Relaxed structures from a DFT study of C on N's site next to S on N's site in AlN (P63mc)

They can include metastable forms and reference structures, such as a clean host or a free molecule. Learned potentials proposed many of the starting structures, and made any amorphous part.

A periodic cell (Al150CN148S, charge +2), relaxed in DD-r2SCAN (23.6% exact exchange):
300
Lattice="15.468 0 0 -7.734 13.3956 0 0 0 14.8518" pbc="T T T"
Al 3.086 1.775 0.006
Al 6.181 1.785 0.011
Al 9.275 1.791 0.004
Al 7.73 4.467 0.02
Al 10.82 4.467 0.004
Al 9.278 7.15 0.011
Al 3.048 7.17 0
Al -4.646 9.828 0.001
Al 7.739 9.835 0.006
Al -6.19 12.504 0
Al -3.101 12.504 0.001
N -0.075 7.17 1.836
N 1.487 9.875 1.836
N -0.01 1.778 1.883
N 3.085 1.787 1.896
N 6.17 1.803 1.904
N 9.268 1.797 1.895
N 12.366 1.791 1.887
N 1.524 4.423 1.857
N -1.561 4.469 1.883
N 4.615 4.472 1.919
N 7.712 4.477 1.914
N 10.812 4.47 1.895
N 9.257 7.15 1.904
N -3.127 7.153 1.882
N 6.168 7.162 1.919
N -4.653 9.829 1.891
N -1.572 9.837 1.878
N 7.728 9.829 1.896
N 4.665 9.863 1.857
N -6.192 12.505 1.889
N -3.105 12.51 1.891
N -0.024 12.526 1.882
N 3.082 12.512 1.883
N 6.188 12.514 1.883
N 3.023 7.184 2.026
Al 4.629 6.257 2.244
Al 1.374 6.179 2.355
Al -0.035 8.95 2.446
Al 3.069 9.116 2.355
Al 1.537 0.889 2.474
Al 4.63 0.893 2.483
Al 7.72 0.909 2.476
Al 10.817 0.906 2.472
Al 13.911 0.898 2.471
Al -0.033 3.548 2.467
Al 3.069 3.554 2.495
Al 6.18 3.574 2.507
Al 9.268 3.579 2.486
Al 12.357 3.574 2.472
Al -1.601 6.254 2.462
Al 7.728 6.255 2.507
Al 10.806 6.254 2.476
Al -3.112 8.937 2.469
Al 9.275 8.938 2.483
Al 6.19 8.96 2.495
Al -4.648 11.613 2.475
Al -1.562 11.621 2.469
Al 4.644 11.65 2.467
Al 7.732 11.62 2.474
Al 1.517 11.654 2.462
Al 2.912 7.248 4.103
N 1.411 6.219 4.228
N 3.053 9.063 4.228
N -0.009 8.935 4.342
N 1.537 0.888 4.365
N 4.633 0.894 4.375
N 7.724 0.907 4.365
N 10.819 0.904 4.363
N 13.913 0.897 4.36
N -0.019 3.563 4.355
N 3.073 3.551 4.382
N 6.161 3.588 4.395
N 9.261 3.583 4.378
N 12.36 3.574 4.363
N -1.585 6.25 4.352
N 7.707 6.265 4.395
N 10.81 6.252 4.365
N -3.1 8.932 4.362
N 9.276 8.935 4.375
N 6.194 8.958 4.382
N -4.644 11.611 4.366
N -1.553 11.614 4.362
N 1.528 11.642 4.352
N 4.639 11.63 4.355
N 7.733 11.62 4.365
C 4.464 6.352 4.791
Al -0.009 1.777 4.946
Al 12.368 1.789 4.946
Al -1.563 4.462 4.939
Al 1.525 4.454 4.919
Al -3.117 7.149 4.945
Al -0.052 7.148 4.912
Al -1.559 9.83 4.94
Al 4.638 9.847 4.919
Al 1.517 9.865 4.912
Al -0.016 12.519 4.945
Al 3.088 12.517 4.939
Al 6.19 12.513 4.946
Al 3.078 1.763 4.962
Al 6.181 1.78 4.96
Al 9.273 1.793 4.952
Al 7.719 4.473 4.98
Al 10.817 4.467 4.952
Al 9.282 7.152 4.96
Al -4.642 9.829 4.952
Al 7.746 9.848 4.962
Al -6.188 12.502 4.952
Al -3.099 12.5 4.952
Al 4.603 4.389 5.063
Al 6.234 7.214 5.063
S 3.349 6.996 6.42
N 6.207 1.742 6.849
N 0.001 1.766 6.837
N 9.285 1.78 6.844
N 12.378 1.783 6.838
N 1.541 4.402 6.821
N -1.541 4.46 6.835
N 10.835 4.464 6.844
N -3.083 7.146 6.835
N 0.005 7.131 6.812
N 9.328 7.148 6.849
N -4.628 9.824 6.842
N -1.53 9.813 6.832
N 1.561 9.825 6.812
N 4.692 9.859 6.821
N -6.179 12.497 6.842
N -3.088 12.491 6.842
N 0.004 12.492 6.835
N 3.1 12.499 6.835
N 6.204 12.511 6.837
N 3.097 1.764 6.854
N 4.697 4.342 6.943
N 7.745 4.458 6.876
N 6.322 7.155 6.943
N 7.754 9.83 6.854
Al 1.548 0.877 7.431
Al 4.647 0.872 7.435
Al 7.751 0.871 7.433
Al 10.833 0.894 7.423
Al 13.922 0.892 7.426
Al -0.019 3.529 7.421
Al 9.301 3.56 7.438
Al 12.376 3.566 7.423
Al 1.397 6.108 7.436
Al -1.563 6.243 7.417
Al 10.855 6.247 7.433
Al -3.086 8.931 7.422
Al 0.01 8.924 7.414
Al 9.302 8.934 7.435
Al 3.142 9.131 7.436
Al -4.634 11.605 7.428
Al -1.543 11.602 7.422
Al 1.545 11.627 7.417
Al 4.668 11.647 7.421
Al 7.747 11.616 7.431
Al 3.099 3.525 7.471
Al 6.251 3.482 7.479
Al 7.843 6.24 7.479
Al 6.23 8.949 7.471
Al 4.984 6.052 7.567
N 1.55 0.888 9.32
N 4.649 0.886 9.326
N 7.745 0.881 9.322
N 10.833 0.888 9.313
N 13.924 0.891 9.315
N 0.009 3.57 9.312
N 9.294 3.564 9.327
N 12.381 3.569 9.313
N -1.529 6.249 9.307
N 1.578 6.245 9.281
N 10.843 6.247 9.322
N -3.084 8.926 9.311
N 0.016 8.921 9.303
N 3.114 8.906 9.281
N 9.29 8.926 9.326
N -4.635 11.606 9.319
N -1.539 11.603 9.311
N 1.557 11.594 9.307
N 4.646 11.602 9.312
N 7.739 11.609 9.32
N 3.098 3.561 9.353
N 6.212 3.552 9.362
N 4.687 6.224 9.372
N 7.764 6.239 9.362
N 6.199 8.931 9.353
Al 0.003 1.777 9.903
Al 3.097 1.763 9.916
Al 6.199 1.761 9.926
Al 9.289 1.779 9.908
Al 12.377 1.784 9.9
Al 1.552 4.444 9.92
Al -1.545 4.459 9.896
Al 7.758 4.45 9.938
Al 10.838 4.461 9.908
Al -3.083 7.144 9.9
Al 0.007 7.144 9.898
Al 3.123 7.126 9.907
Al 9.308 7.146 9.926
Al -4.631 9.822 9.904
Al -1.543 9.821 9.891
Al 1.55 9.817 9.898
Al 4.661 9.828 9.92
Al 7.755 9.831 9.916
Al -6.181 12.498 9.906
Al -3.088 12.494 9.904
Al 0.005 12.493 9.9
Al 3.1 12.503 9.896
Al 6.196 12.503 9.903
Al 4.657 4.423 9.955
Al 6.231 7.15 9.955
N 0.001 1.784 11.789
N 3.094 1.78 11.802
N 6.187 1.78 11.811
N 9.28 1.785 11.797
N 12.373 1.786 11.789
N -1.549 4.462 11.782
N 1.546 4.47 11.805
N 4.643 4.465 11.839
N 7.738 4.462 11.822
N 10.827 4.465 11.797
N -3.092 7.145 11.786
N 0.009 7.138 11.785
N 3.098 7.141 11.804
N 6.188 7.141 11.839
N 9.285 7.146 11.811
N -4.639 9.823 11.793
N -1.546 9.822 11.778
N 1.556 9.818 11.785
N 4.635 9.82 11.805
N 7.739 9.825 11.802
N -6.186 12.501 11.795
N -3.093 12.5 11.793
N 0 12.5 11.786
N 3.094 12.505 11.782
N 6.189 12.502 11.789
Al 1.544 0.888 12.38
Al 4.641 0.885 12.387
Al 7.737 0.89 12.383
Al 10.827 0.896 12.375
Al 13.918 0.894 12.372
Al -0.012 3.566 12.37
Al 3.091 3.558 12.384
Al 6.198 3.562 12.399
Al 9.287 3.568 12.391
Al 12.371 3.57 12.375
Al -1.555 6.245 12.362
Al 1.543 6.249 12.388
Al 7.748 6.246 12.399
Al 10.831 6.249 12.383
Al 4.641 6.25 12.412
Al -3.094 8.931 12.371
Al -0.007 8.934 12.356
Al 3.093 8.934 12.388
Al 6.197 8.939 12.384
Al 9.287 8.933 12.387
Al -4.639 11.608 12.378
Al -1.548 11.609 12.371
Al 1.547 11.619 12.362
Al 4.64 11.622 12.37
Al 7.737 11.613 12.38
N -1.569 6.248 14.247
N -0.018 8.94 14.239
N 1.538 11.63 14.247
N 1.54 0.894 14.269
N 4.636 0.896 14.276
N 7.727 0.903 14.272
N 10.82 0.901 14.265
N 13.913 0.897 14.261
N -0.017 3.568 14.256
N 3.087 3.566 14.272
N 6.18 3.577 14.29
N 9.271 3.577 14.28
N 12.364 3.574 14.265
N 1.531 6.256 14.298
N 7.725 6.254 14.29
N 10.815 6.252 14.272
N -3.103 8.932 14.26
N 3.082 8.941 14.298
N 6.188 8.938 14.272
N 9.276 8.932 14.276
N -4.645 11.612 14.268
N -1.554 11.616 14.26
N 4.635 11.625 14.256
N 7.729 11.614 14.269
N 4.613 6.267 14.354
Al -0.01 1.781 14.846
Al 12.368 1.789 14.848
Al 1.529 4.436 14.827
Al 4.629 4.439 14.848
Al -1.562 4.465 14.842
Al -3.112 7.149 14.843
Al -0.05 7.162 14.811
Al 6.204 7.167 14.848
Al -1.567 9.834 14.84
Al 1.506 9.857 14.811
Al 4.656 9.852 14.827
Al -0.013 12.515 14.843
Al 3.086 12.515 14.842
Al 6.186 12.513 14.846

A periodic cell (Al150CN148S, charge +1, net moment 1 μB), relaxed in DD-r2SCAN (23.6% exact exchange):
300
Lattice="15.468 0 0 -7.734 13.3956 0 0 0 14.8518" pbc="T T T"
Al 0 1.788 0.002
Al 3.094 1.784 0.002
Al 6.188 1.779 0.004
Al 9.282 1.782 -0.001
Al 12.375 1.787 -0.001
Al -1.545 4.465 0.002
Al 1.545 4.465 0.007
Al -0.002 7.147 0.002
Al -4.632 9.829 -0.001
Al -1.546 9.825 0.001
Al 1.541 9.828 0.004
Al -3.092 12.503 0.001
Al -0.002 12.502 0
Al 3.09 12.507 -0.001
N 0.001 1.789 1.892
N 3.097 1.786 1.891
N 6.187 1.782 1.893
N 9.282 1.78 1.889
N 12.375 1.787 1.889
N 7.741 4.441 1.868
N -1.544 4.466 1.892
N 1.551 4.468 1.897
N 4.646 4.457 1.884
N 10.831 4.465 1.888
N -3.082 7.148 1.886
N 0.002 7.148 1.891
N 3.089 7.154 1.884
N 6.229 7.169 1.93
N 9.319 7.157 1.859
N -4.632 9.829 1.888
N -1.546 9.825 1.89
N 1.543 9.826 1.893
N 4.622 9.842 1.868
N 7.764 9.851 1.858
N -6.179 12.511 1.886
N -3.092 12.503 1.89
N -0.002 12.502 1.889
N 3.089 12.507 1.889
N 6.188 12.507 1.888
Al 7.816 6.217 2.391
Al 4.643 6.253 2.362
Al 6.198 9.019 2.391
Al 1.548 0.897 2.473
Al 4.641 0.89 2.477
Al 7.734 0.889 2.474
Al 10.829 0.894 2.473
Al 13.922 0.898 2.474
Al 0.001 3.573 2.479
Al 3.09 3.566 2.482
Al 6.192 3.562 2.481
Al 9.292 3.56 2.47
Al 12.379 3.571 2.474
Al -1.543 6.251 2.473
Al 1.54 6.252 2.482
Al 10.85 6.251 2.467
Al -3.089 8.932 2.473
Al -0.003 8.933 2.477
Al 3.087 8.941 2.481
Al 9.293 8.938 2.46
Al -4.637 11.613 2.473
Al -1.547 11.61 2.474
Al 1.543 11.613 2.474
Al 4.634 11.626 2.47
Al 7.744 11.63 2.467
N 7.809 6.224 4.271
N 6.201 9.009 4.271
N 1.539 0.886 4.362
N 4.639 0.884 4.37
N 7.737 0.884 4.365
N 10.829 0.894 4.362
N 13.919 0.896 4.365
N 3.073 3.535 4.37
N 6.199 3.54 4.375
N -0.003 3.571 4.37
N 9.287 3.564 4.361
N 12.375 3.57 4.365
N -1.557 6.248 4.362
C 4.576 6.214 4.383
N 10.841 6.248 4.358
N 1.504 6.252 4.37
Al 6.246 7.179 4.41
N -3.097 8.93 4.365
N -0.009 8.934 4.37
N 9.277 8.929 4.36
N 3.071 8.958 4.375
N -4.642 11.607 4.365
N -1.55 11.608 4.365
N 1.54 11.617 4.365
N 4.636 11.619 4.361
N 7.737 11.624 4.358
Al -0.002 1.785 4.948
Al 9.281 1.778 4.944
Al 12.373 1.786 4.947
Al -1.549 4.464 4.948
Al 7.738 4.454 4.931
Al 10.831 4.461 4.943
Al -3.091 7.146 4.945
Al 9.304 7.141 4.93
Al -4.64 9.824 4.947
Al 4.633 9.834 4.931
Al 7.742 9.846 4.93
Al -6.185 12.505 4.945
Al 3.086 12.508 4.944
Al 6.185 12.509 4.943
Al 3.083 1.76 4.95
Al 6.193 1.762 4.956
Al 4.629 4.378 4.978
Al 1.543 4.464 4.953
Al -0.028 7.149 4.95
Al 3.012 7.179 4.978
Al -1.553 9.826 4.951
Al 1.529 9.841 4.956
Al -3.095 12.496 4.951
Al -0.005 12.5 4.951
S 6.153 7.125 6.702
N -0.003 1.783 6.842
N 3.082 1.755 6.843
N 6.185 1.773 6.849
N 9.281 1.766 6.837
N 12.371 1.784 6.84
N 7.757 4.418 6.836
N -1.552 4.465 6.842
N 10.828 4.461 6.841
N -3.086 7.149 6.837
N 9.322 7.137 6.834
N -0.033 7.15 6.843
N -4.646 9.821 6.84
N -1.554 9.826 6.842
N 1.534 9.829 6.849
N 4.61 9.868 6.836
N 7.748 9.864 6.834
N -6.18 12.508 6.837
N -3.096 12.496 6.842
N -0.008 12.499 6.842
N 3.076 12.513 6.837
N 6.183 12.506 6.841
N 4.602 4.385 6.877
N 1.538 4.46 6.853
N 3.004 7.152 6.877
Al 1.538 0.885 7.43
Al 4.637 0.881 7.429
Al 7.732 0.882 7.428
Al 10.826 0.893 7.426
Al 13.917 0.899 7.425
Al 3.051 3.512 7.445
Al 6.187 3.549 7.444
Al 9.304 3.529 7.424
Al -0.013 3.565 7.428
Al 12.377 3.567 7.425
Al -1.558 6.248 7.43
Al 1.473 6.245 7.445
Al 10.869 6.246 7.425
Al -3.095 8.932 7.424
Al -0.013 8.934 7.429
Al 3.073 8.943 7.444
Al 9.283 8.932 7.428
Al -4.64 11.608 7.424
Al -1.551 11.608 7.428
Al 1.536 11.614 7.428
Al 7.75 11.649 7.425
Al 4.614 11.652 7.424
Al 4.376 6.099 7.509
Al 7.952 6.114 7.509
Al 6.177 9.188 7.509
N 1.54 0.89 9.32
N 4.636 0.89 9.32
N 7.733 0.89 9.319
N 10.826 0.893 9.316
N 13.918 0.893 9.315
N -0.007 3.569 9.319
N 3.081 3.561 9.333
N 6.187 3.569 9.333
N 9.28 3.567 9.317
N 12.372 3.57 9.315
N -1.553 6.248 9.32
N 1.531 6.246 9.333
N 4.608 6.233 9.347
N 7.748 6.237 9.345
N 10.826 6.249 9.317
N -3.097 8.928 9.315
N -0.005 8.929 9.32
N 3.09 8.932 9.334
N 9.274 8.927 9.319
N 6.182 8.95 9.345
N -4.644 11.608 9.315
N -1.55 11.608 9.318
N 1.544 11.611 9.319
N 4.635 11.612 9.317
N 7.731 11.61 9.317
Al -0.005 1.784 9.905
Al 3.087 1.774 9.913
Al 6.185 1.774 9.907
Al 9.28 1.778 9.905
Al 12.372 1.785 9.903
Al 4.631 4.439 9.932
Al 7.736 4.44 9.932
Al -1.551 4.463 9.905
Al 1.534 4.458 9.914
Al 10.83 4.46 9.903
Al -3.093 7.145 9.905
Al -0.014 7.146 9.913
Al 6.177 7.139 9.899
Al 3.066 7.15 9.932
Al 9.296 7.15 9.927
Al -4.638 9.825 9.899
Al -1.551 9.824 9.903
Al 1.535 9.828 9.907
Al 4.619 9.838 9.932
Al 7.747 9.835 9.927
Al -6.186 12.503 9.905
Al -3.096 12.499 9.903
Al -0.004 12.5 9.904
Al 3.086 12.506 9.905
Al 6.184 12.507 9.903
N -0.001 1.786 11.794
N 3.092 1.783 11.799
N 6.186 1.782 11.794
N 9.279 1.784 11.793
N 12.373 1.786 11.792
N -1.548 4.465 11.794
N 1.543 4.464 11.801
N 4.638 4.463 11.814
N 7.734 4.461 11.81
N 10.828 4.463 11.79
N -3.093 7.145 11.792
N -0.004 7.145 11.799
N 3.09 7.144 11.814
N 6.185 7.144 11.791
N 9.283 7.145 11.805
N -4.639 9.825 11.787
N -1.549 9.824 11.792
N 1.542 9.825 11.794
N 4.637 9.827 11.81
N 7.735 9.826 11.805
N -6.187 12.503 11.792
N -3.095 12.501 11.792
N -0.002 12.502 11.793
N 3.091 12.503 11.793
N 6.185 12.505 11.79
Al 1.544 0.893 12.38
Al 4.639 0.889 12.381
Al 7.733 0.89 12.379
Al 10.827 0.893 12.378
Al 13.92 0.896 12.378
Al -0.004 3.57 12.383
Al 3.085 3.566 12.385
Al 6.186 3.561 12.384
Al 9.289 3.566 12.38
Al 12.376 3.57 12.378
Al -1.548 6.25 12.38
Al 1.537 6.248 12.385
Al 10.836 6.246 12.377
Al 4.639 6.251 12.39
Al 7.736 6.25 12.382
Al -3.093 8.931 12.377
Al -0.005 8.932 12.381
Al 3.083 8.936 12.384
Al 6.186 8.933 12.382
Al 9.289 8.936 12.378
Al -4.64 11.611 12.377
Al -1.549 11.609 12.378
Al 1.543 11.611 12.379
Al 4.638 11.62 12.38
Al 7.734 11.62 12.377
N 1.547 0.897 14.268
N 4.64 0.893 14.269
N 7.735 0.892 14.268
N 10.829 0.894 14.266
N 13.922 0.897 14.267
N 0.001 3.573 14.271
N 3.091 3.572 14.272
N 6.188 3.565 14.267
N 9.289 3.568 14.265
N 12.377 3.572 14.267
N 10.839 6.247 14.261
N -1.544 6.25 14.268
N 1.545 6.25 14.272
N 4.651 6.258 14.295
N 7.741 6.252 14.278
N -3.091 8.931 14.265
N -0.001 8.931 14.269
N 3.087 8.935 14.267
N 6.191 8.937 14.278
N 9.291 8.937 14.258
N -4.639 11.612 14.265
N -1.547 11.61 14.267
N 1.546 11.611 14.268
N 4.64 11.62 14.265
N 7.736 11.623 14.261
Al 7.739 4.448 14.835
Al 4.641 4.452 14.841
Al 10.834 4.463 14.85
Al -3.086 7.146 14.849
Al 3.082 7.153 14.841
Al 9.304 7.152 14.828
Al 4.628 9.837 14.835
Al 7.752 9.841 14.828
Al -6.182 12.509 14.849
Al 6.188 12.51 14.85
Al 6.205 7.155 14.85

A periodic cell (Al150CN148S), relaxed in DD-r2SCAN (23.6% exact exchange):
300
Lattice="15.468 0 0 -7.734 13.3956 0 0 0 14.8518" pbc="T T T"
Al -0.001 1.787 -0.001
Al 12.373 1.786 -0.001
Al -1.547 4.465 -0.001
Al -4.642 9.824 0
Al -1.547 9.825 -0.001
Al -3.094 12.503 -0.001
Al -0.003 12.502 -0.001
S 6.187 7.145 1.801
N -0.002 1.786 1.891
N 3.087 1.765 1.881
N 6.186 1.784 1.888
N 9.283 1.769 1.887
N 12.372 1.786 1.891
N 4.605 4.411 1.859
N 7.761 4.424 1.887
N -1.549 4.465 1.891
N 1.541 4.463 1.891
N 10.831 4.462 1.894
N -3.079 7.15 1.885
N 3.028 7.143 1.859
N 9.333 7.139 1.886
N -0.022 7.15 1.881
N -4.641 9.824 1.891
N -1.549 9.827 1.889
N 1.544 9.824 1.888
N 4.617 9.869 1.887
N 7.755 9.873 1.886
N -6.176 12.514 1.885
N -3.093 12.5 1.889
N -0.005 12.501 1.888
N 3.079 12.514 1.887
N 6.185 12.509 1.894
Al 1.546 0.894 2.477
Al 4.639 0.889 2.474
Al 7.729 0.888 2.475
Al 10.826 0.893 2.478
Al 13.92 0.9 2.478
Al 3.071 3.531 2.482
Al 9.302 3.532 2.48
Al -0.004 3.571 2.479
Al 6.174 3.569 2.489
Al 12.379 3.569 2.478
Al 10.876 6.249 2.478
Al -1.547 6.251 2.477
Al 1.499 6.254 2.482
Al -3.091 8.934 2.474
Al -0.005 8.933 2.474
Al 3.084 8.922 2.489
Al 9.285 8.934 2.483
Al -4.637 11.612 2.474
Al -1.548 11.61 2.475
Al 1.539 11.609 2.475
Al 4.615 11.649 2.48
Al 7.755 11.654 2.478
Al 4.39 6.107 2.601
Al 7.965 6.118 2.583
Al 6.186 9.198 2.583
N 1.54 0.886 4.366
N 4.638 0.883 4.366
N 7.737 0.885 4.365
N 10.827 0.894 4.367
N 13.919 0.895 4.367
N 3.076 3.533 4.37
N 6.198 3.54 4.376
N -0.004 3.571 4.368
N 9.283 3.567 4.371
N 12.374 3.571 4.367
C 4.621 6.241 4.45
N 7.795 6.24 4.413
N -1.557 6.251 4.366
N 1.503 6.258 4.37
N 10.84 6.252 4.369
N -3.095 8.931 4.366
N -0.011 8.934 4.366
N 9.284 8.933 4.375
N 3.07 8.958 4.376
N 6.207 8.99 4.413
N -4.642 11.609 4.366
N -1.55 11.609 4.366
N 1.54 11.617 4.365
N 4.636 11.615 4.371
N 7.74 11.622 4.369
Al 1.553 4.47 4.949
Al 0 1.788 4.952
Al 3.088 1.77 4.957
Al 6.188 1.769 4.953
Al 9.278 1.78 4.954
Al 12.373 1.786 4.953
Al 4.635 4.436 4.99
Al 7.725 4.446 4.982
Al -1.546 4.466 4.952
Al 10.829 4.463 4.954
Al -3.089 7.147 4.957
Al -0.018 7.149 4.957
Al 6.194 7.149 4.962
Al 3.065 7.156 4.99
Al 9.312 7.154 4.988
Al -4.634 9.828 4.953
Al -1.551 9.826 4.952
Al 1.532 9.834 4.953
Al 4.618 9.826 4.982
Al 7.757 9.848 4.988
Al -6.183 12.507 4.957
Al -3.094 12.499 4.952
Al -0.004 12.501 4.952
Al 3.086 12.505 4.954
Al 6.185 12.506 4.954
N -0.002 1.785 6.842
N 3.088 1.773 6.847
N 6.189 1.771 6.845
N 9.279 1.783 6.844
N 12.372 1.786 6.843
N -1.55 4.466 6.842
N 1.543 4.464 6.843
N 10.828 4.464 6.843
N -3.094 7.147 6.845
N -0.015 7.148 6.847
N -4.637 9.826 6.843
N -1.551 9.825 6.843
N 1.534 9.834 6.845
N -6.186 12.503 6.845
N -3.095 12.499 6.843
N -0.003 12.502 6.843
N 3.089 12.505 6.844
N 6.186 12.505 6.843
N 4.638 4.422 6.892
N 7.734 4.459 6.865
N 9.295 7.149 6.868
N 3.054 7.166 6.892
N 6.219 7.163 6.874
N 4.634 9.828 6.865
N 7.744 9.835 6.867
Al 1.543 0.891 7.43
Al 4.639 0.889 7.428
Al 7.733 0.888 7.429
Al 10.826 0.893 7.428
Al 13.919 0.896 7.427
Al -0.002 3.572 7.423
Al 3.083 3.559 7.434
Al 6.187 3.554 7.438
Al 9.285 3.567 7.429
Al 12.375 3.571 7.427
Al 10.837 6.247 7.434
Al -1.551 6.25 7.43
Al 1.53 6.25 7.434
Al 4.637 6.25 7.358
Al 7.739 6.253 7.439
Al -3.093 8.932 7.429
Al -0.005 8.932 7.428
Al 3.077 8.941 7.438
Al 6.19 8.936 7.439
Al 9.29 8.936 7.437
Al -4.64 11.611 7.429
Al -1.549 11.609 7.428
Al 1.541 11.613 7.429
Al 4.637 11.617 7.429
Al 7.734 11.621 7.434
N 1.542 0.891 9.319
N 4.638 0.89 9.319
N 7.735 0.89 9.32
N 10.827 0.894 9.317
N 13.919 0.895 9.317
N -0.007 3.569 9.315
N 3.078 3.562 9.321
N 6.193 3.558 9.322
N 9.289 3.566 9.316
N 12.374 3.57 9.317
N -1.551 6.249 9.319
N 1.53 6.244 9.321
N 7.74 6.249 9.337
N 10.835 6.247 9.319
N 4.64 6.252 9.301
N -3.094 8.931 9.32
N -0.005 8.932 9.319
N 3.084 8.944 9.322
N 6.187 8.938 9.337
N 9.288 8.935 9.32
N -4.641 11.61 9.32
N -1.549 11.609 9.319
N 1.544 11.613 9.32
N 4.638 11.621 9.316
N 7.733 11.62 9.319
Al -0.003 1.787 9.9
Al 3.09 1.781 9.901
Al 6.186 1.778 9.904
Al 9.281 1.782 9.901
Al 12.373 1.786 9.901
Al 7.737 4.45 9.886
Al -1.549 4.464 9.9
Al 1.538 4.461 9.899
Al 4.636 4.458 9.863
Al 10.83 4.462 9.902
Al -3.091 7.145 9.903
Al -0.007 7.145 9.901
Al 3.084 7.146 9.863
Al 6.18 7.141 9.888
Al 9.294 7.148 9.889
Al -4.636 9.827 9.905
Al -1.549 9.825 9.903
Al 1.539 9.828 9.904
Al 4.628 9.836 9.886
Al 7.743 9.834 9.889
Al -6.186 12.506 9.903
Al -3.094 12.502 9.903
Al -0.002 12.502 9.903
Al 3.089 12.506 9.901
Al 6.185 12.508 9.902
N -0.003 1.786 11.791
N 3.091 1.778 11.79
N 6.186 1.779 11.793
N 9.28 1.781 11.792
N 12.373 1.786 11.792
N 4.635 4.446 11.757
N 7.739 4.444 11.77
N -1.549 4.464 11.791
N 1.54 4.462 11.787
N 10.828 4.464 11.792
N -3.091 7.146 11.793
N -0.009 7.148 11.79
N 6.186 7.145 11.822
N 3.073 7.151 11.757
N 9.301 7.152 11.773
N -4.638 9.826 11.795
N -1.549 9.825 11.793
N 1.539 9.827 11.793
N 4.623 9.84 11.77
N 7.75 9.839 11.773
N -6.185 12.505 11.793
N -3.094 12.501 11.793
N -0.003 12.502 11.794
N 3.088 12.506 11.792
N 6.185 12.505 11.792
Al 4.594 6.225 12.299
Al 7.776 6.225 12.303
Al 6.185 8.981 12.303
Al 1.544 0.894 12.374
Al 4.638 0.891 12.375
Al 7.732 0.891 12.377
Al 10.827 0.893 12.375
Al 13.92 0.896 12.376
Al -0.003 3.571 12.376
Al 3.087 3.565 12.361
Al 6.184 3.568 12.359
Al 9.285 3.563 12.372
Al 12.375 3.571 12.377
Al -1.548 6.25 12.374
Al 10.837 6.25 12.372
Al 1.536 6.25 12.361
Al -3.093 8.931 12.377
Al -0.004 8.931 12.375
Al 3.087 8.931 12.359
Al 9.284 8.933 12.369
Al -4.64 11.611 12.377
Al -1.549 11.61 12.377
Al 1.543 11.611 12.377
Al 4.634 11.619 12.372
Al 7.736 11.62 12.372
N 3.084 3.566 14.25
N 1.535 6.248 14.25
N 4.601 6.23 14.179
N 7.773 6.227 14.185
N 6.185 8.978 14.185
N 1.542 0.894 14.263
N 4.639 0.893 14.265
N 7.732 0.893 14.267
N 10.827 0.894 14.265
N 13.919 0.895 14.268
N -0.004 3.571 14.266
N 6.187 3.577 14.255
N 9.285 3.567 14.264
N 12.374 3.571 14.268
N -1.549 6.249 14.263
N 10.834 6.249 14.263
N -3.096 8.931 14.268
N -0.002 8.931 14.265
N 3.097 8.93 14.255
N 9.274 8.928 14.267
N -4.642 11.609 14.268
N -1.549 11.609 14.266
N 1.545 11.609 14.267
N 4.637 11.617 14.264
N 7.734 11.618 14.263
Al 6.187 7.145 14.423
Al 3.09 1.784 14.844
Al 9.28 1.781 14.848
Al 1.544 4.465 14.846
Al 4.629 4.459 14.83
Al 7.737 4.46 14.837
Al 10.829 4.462 14.849
Al -3.089 7.145 14.847
Al -0.004 7.144 14.844
Al 3.081 7.139 14.83
Al 9.287 7.138 14.837
Al 1.547 9.821 14.85
Al 4.637 9.831 14.837
Al 7.731 9.833 14.837
Al -6.185 12.508 14.847
Al 3.088 12.506 14.848
Al 6.185 12.507 14.849
Al 6.184 1.788 14.85
